Within r2SCAN+U+rVV10, V3SeBr7 [#8] is found to have a mass per unit volume of 4.59 g/cm^3 and an energy above the lowest-energy combination of other phases of 58 meV/atom.